Computed values

formula & symmetry & case & method & remark & result \\
\hline
GaN, layered hexagonal, buckling suppressed by constraint, Lu dopant on 8.33% of cation sites & - & stress-free, one quasi-random Ga44Lu4N48 cell & DFT (PBEsol) & not checked against measurements & cell parameter a 3.361 Å; c-axis lattice constant 4.694 Å \\
isolated neutral Xe–Ba diatomic system & - & lowest electronic state found, spin-unrestricted & scalar-relativistic Hartree-Fock & unlike r2SCAN's & net unpaired electron count at an internuclear distance of 0.7 Å 0.00; net unpaired electron count at an internuclear distance of 0.8 Å 6; net unpaired electron count at an internuclear distance of 1.1 Å 2; net unpaired electron count at an internuclear distance of 1.2 Å 2; net unpaired electron count at an internuclear distance of 1.3 Å 2; net unpaired electron count at an internuclear distance of 1.4 Å 4 \\
substitutional N on the O site in amorphous In-Zn-O (In:Zn = 1:2) & - & at an O site originally bonded to Zn at 1.92 Å, Zn at 1.99 Å, Zn at 2.06 Å, In at 2.28 Å & HSE06 (relaxed in HSE06) & a learned potential made the glass; not checked against measurements, and a related check on crystals missed; one site in one model & donor ionization energy (0/1+) 0.03 eV; charge-state transition level (1-/0) under the CBM 0.41 eV; charge-state transition level (1-/1+) referenced to the VBM 1.88 eV; charge-state transition level (0/1+) referenced to the VBM 2.07 eV; acceptor ionization energy (1-/0) 1.69 eV \\
3C-SiC:Te (F-43m, [Te] = 3.0×10²¹ cm⁻³, 6.25% of C sites) & - & periodic array of neutral dopants, at the undoped r2SCAN lattice, no spin-orbit coupling & TASK on r²SCAN geometries & not checked against measurements & rms electron–defect scattering matrix element of the dopant multiplied by supercell volume Ω, for q = 1.44 Å⁻¹ at 0.00 eV from the conduction band edge 200 eV Å³ \\
CH3NH2* → CH3NH* + H* step on the Si-terminated IrSi(011) slab (axes b < a < c) & - & - & harmonic transition-state theory on RPBE//rev-vdW-DF2 & - & log10(kf/s⁻¹) at 200 °C 6.4; log10(kf/s⁻¹) at 300 °C 7.5; log10(kf/s⁻¹) at 400 °C 8.3; log10 kb (s⁻¹ per site, unit coverages) at 300 °C 6.3; common logarithm of the reaction probability per molecule striking the surface from the gas at 300 °C -1.9 \\
bare Mo(110) & - & Mo(C6H6)2 adsorbed on a full inhibitor layer of (dimethylamino)trimethylsilane (bound by SiMe3(NMe2) → SiC5H14N* + ½ H2; 2.0 per nm²), 1.54 nm² cell, gas at 10 Pa & transition-state theory on optB88-vdW//r²SCAN+rVV10 & not checked against measurements; a structure isn't fully relaxed; with estimated vibrations & log10 θ_mol,eq (fractional, non-reactive) at 250 °C -6.0 \\
pristine am-InGaZnO4 surface & - & In atom (bonded to 3 C, and to O of the surface) of intact adsorbed InEt3, coverage 0.86 per nm² & r²SCAN ΔSCF on r²SCAN+rVV10 geometries & not checked against measurements; one small patch, and a learned potential made the glass; at best metastable, as a reacted form is lower & core-level In 3d5/2 binding-energy shift (relative to In bonded to 3 C in gaseous InEt3) -0.60 eV; initial-state part of the In 3d5/2 shift (relative to In bonded to 3 C in gaseous InEt3) 0.53 eV; final-state (screening) part of the In 3d5/2 shift (relative to In bonded to 3 C in gaseous InEt3) -1.13 eV \\
gaseous ReOCl & - & name: chlorooxorhenium & ωB97M-V//ωB97X-D3(BJ) & - & Re 6s character of the excess-electron orbital in the relaxed anion 62 %; Re 5d character of the excess-electron orbital in the relaxed anion 31 %; O 2p character of the excess-electron orbital in the relaxed anion 6 %; RMS orbital radius of the additional electron in the relaxed negative ion 1.8 Å \\
amorphous phase of In-Ga-Zn-O with 1:2:1 cation stoichiometry & - & hydroxyl's O at an O vacancy holding two H (charge +2) & HSE06 ΔSCF on r²SCAN geometries & a learned potential made the glass; some sites include a lasting rearrangement of the glass & 1σ width of the O 1s core-level shift (CLS) distribution for 4 sites 0.52 eV \\
clean tungsten (110) surface & - & reaction MoOF4 → MoF4* + O* at a full inhibitor layer of acetic acid (bound by AcOH → C2H3O2* + ½ H2; 7.4 per nm²), less one molecule per cell,, 1.48 nm² cell, gas at 10 Pa & transition-state theory on rev-vdW-DF2//r²SCAN+rVV10 & not checked against measurements; the inhibitors move aside, over an unknown barrier; the product can fall back, so it assumes a further step that takes 1 s; with estimated vibrations & log10 of the site-normalized net reaction rate in s⁻¹ at 250 °C, with competing channels neglected -1.3; log10 of the site-normalized net reaction rate in s⁻¹ at 400 °C, with competing channels neglected -4.1; log10 of the site-normalized net reaction rate in s⁻¹ at 550 °C, with competing channels neglected -5.9 \\
low-density amorphous SiO2 network & - & one CO molecule & r²SCAN+rVV10 & not checked against measurements; the glass is a bond-switching model & overall permeation barrier along the optimal minimum-energy path (MEP) through the glass, referenced to the isolated gas species (5-cell median) -0.14 eV; E_top − E_gas for permeation, ZPE included (highest point of the easiest path through the glass above the free-gas level, 5-cell median) -0.11 eV; median percolation barrier for diffusion through 5 glass cells, each measured from its deepest site 0.19 eV; activation energy for diffusion with ZPE correction (peak of the most favourable route through the glass, measured from the lowest-energy site, median across 5 cells) 0.19 eV \\
wet-etch step in which aqueous OH⁻ breaks the Si-O bond of the SiO2 cluster model Si(OSiH3)2(OH)-OSiH3 & - & 3 further explicit waters, etchant at 1 mol/L, associative path & PBE0-D3(BJ)/SMD//B3LYP-D4 & this method missed its lab check; the change with temperature is unreliable & lg(k/s⁻¹) per bond from Eyring theory at 80 °C and c(etchant) = 1 mol/L 1.3 \\
non-crystalline HfO2 with 6.7 surface OH groups per square nanometer & - & reaction O-[C5H13O2Si]* + MoO2Cl2 → O-MoO2Cl* + [C5H13O2Si]Cl* at a full inhibitor layer of trimethoxy(propyl)silane (bound by Si(nPr)(OMe)3 + H* → SiC5H13O2* + CH4O; 2.5 per nm²), less one molecule per cell,, 1.19 nm² cell, gas at 10 Pa & transition-state theory on optB88-vdW//r²SCAN+rVV10 & not checked against measurements; one patch of a glass that a learned potential made; with estimated vibrations & log10 of the first-order rate constant for reaction of the adsorbed species, in s⁻¹, at 400 °C 1.2 \\
CoAl & Pm-3m & randomly placed Co vacancies, 11.8 per 100 lattice sites, or 24% of the Co sites & r²SCAN on PBEsol geometries & - & approximate percentage of the projected density of states at EF on Co atoms 94 %; approximate percentage of the projected density of states at EF on Al atoms 6 % \\
the aqueous oxidation of the Ge-Si bond of Ge(OSiH3)3-SiH3 (a cluster model of SiGe under its native oxide) by peracetic acid & - & 3 further explicit waters, etchant at 1 mol/L, multistep oxidation & ωB97M-V/SMD//B3LYP-D4 & this method missed its lab check; the change with temperature is unreliable; ωB97M-V's barriers for Ge and SiGe are far above those from measured etch rates & ΔG‡ at 80 °C (maximum rise in G from the reactants or any prior minimum) 58.6 kJ mol⁻¹; lg(k/s⁻¹) per bond from Eyring theory at 80 °C and c(etchant) = 1 mol/L 4.2 \\
polar orthorhombic (Pca21) HfO2 with Ca on 3.12% of the cation sites and compensating vacancies on 1.56% of the O sites & - & (001) film at -2% biaxial strain, one quasi-random Hf31CaO63 cell, uniform polarization reversal through the tetragonal structure & r2SCAN meta-GGA & not checked against measurements & activation barrier for ferroelectric switching 69.7 meV per formula unit; E_reversed − E_initial (dopants fixed in place) 21.0 meV per formula unit; Psp (half the switching charge along c) 53.8 μC/cm² \\
2-atom Ag cluster on θ-TaN(0001) with a full layer of NH in the sites of the next N & - & lowest flat-lying form & DFT (PBEsol) & an idealized termination & d_min(Ag-Ag) in the cluster 2.55 Å; min. distance to a surface hydrogen atom 2.29 Å; Bader net charge on the supported cluster (positive = electron-deficient) -0.08 e; Hirshfeld-partitioned net spin moment on the supported cluster 0.0 Bohr magnetons; cluster adhesion energy referenced to the unrelaxed gas-phase cluster in its supported shape (positive means bound) 0.38 eV \\
gas-phase ion-pair formation e⁻ + i-C4H10 → iBu⁺ (rearranged) + H⁻ + e⁻ & - & parent molecule: isobutane & PBE0-D3(BJ)//ωB97X-D3(BJ) & not checked against measurements & thermochemical threshold Eth(0 K) 10.01 eV \\
clean ruthenium (0001) surface & - & reaction HfCp(NMe2)3 → C11H22HfN3* + H* (by C-H scission; HfCp(NMe2)3 = (cyclopentadienyl)tris(dimethylamido)hafnium) at a full inhibitor layer of benzotriazole (bound by benzotriazole → C6H5N3*; 1.9 per nm²), less one molecule per cell,, 1.57 nm² cell, gas at 10 Pa & transition-state theory on rev-vdW-DF2//r²SCAN+rVV10 & not checked against measurements; a spectator ligand has slipped on or left its metal; assumes that the H is carried off; with estimated vibrations & log10 of the site-normalized net reaction rate in s⁻¹ at 150 °C, with competing channels neglected 3.5; log10 of the site-normalized net reaction rate in s⁻¹ at 250 °C, with competing channels neglected 1.6; log10 of the site-normalized net reaction rate in s⁻¹ at 350 °C, with competing channels neglected 0.2 \\
an O vacancy near the interface of Al2O3 on Al0.25Ga0.75N(0001) & - & 1.7 Å into the amorphous Al2O3 from interface 2, the N face, (000-1), of Al0.25Ga0.75N against Al2O3, at a site bonded to 3 Al & TASK & one site in one model; a metastable level in HSE06; the defect moves or rebonds away from this site; the same calculation in HSE06 missed its lab check & thermodynamic charge-state transition energy (+1/0) from the valence band top of Al0.25Ga0.75N 1.29 eV \\
4H-SiC & P63mc & Ca on C's site, on the 2b site with 4 Si neighbours at a mean 1.88 Å, in the growth that favours it most, with chemical potentials relative to the elements of -0.63 eV for Ca and -0.03 eV for C & r²SCAN with HSE06 band edges & not converged with the cell's size; not checked against measurements & ΔEf(q = +2) with the Fermi energy at the VBM 7.52 eV; ΔEf(q = +1) with the Fermi energy at the VBM 9.19 eV; ΔEf(q = 0) with the Fermi energy at the VBM 11.36 eV; ΔEf(q = -1) with the Fermi energy at the VBM 13.80 eV; ΔEf(q = -2) with the Fermi energy at the VBM 16.93 eV; formation energy with the Fermi level at midgap 10.66 eV \\
amorphous In-Zn oxide (In:Zn = 1:3) & - & O atom (of a hydroxyl; neighbours Zn at 1.98 Å (which has 4 O), Zn at 2.09 Å (4 O), Zn at 2.13 Å (5 O); H at 1.026 Å; 1.03 Å from the defect) at interstitial H (charge +1; as a hydroxyl; nearest metals Zn at 2.3 Å, Zn at 2.3 Å, Zn at 2.5 Å, Zn at 2.5 Å and In at 2.6 Å) & r²SCAN with half a core hole & such values missed their lab check; a learned potential made the glass & ΔE_onset (O K-edge XAS, relative to the same atom without the defect) 1.93 eV; O K-edge XAS centroid shift vs. the same atom in the defect-free structure 1.38 eV \\
NH2 adlayer on the Si-terminated C49-TiSi2(021) surface (a < c < b) & - & 1.36 nm² cell & r²SCAN+rVV10//rev-vdW-DF2 & not checked against measurements; the surface itself rearranges; lies above a mixture of thinner and denser layers in rev-vdW-DF2 & average formation energy per adsorbate at a coverage of 8.8 nm⁻², relative to gas-phase NH3 and H2 -0.71 eV \\
reaction NHNH* → 2 NH* on Mo/N-terminated β-Mo2N(001) & - & - & r²SCAN+rVV10//rev-vdW-DF2 & not checked against measurements & energy change of the surface reaction, each species adsorbed on its own -1.30 eV \\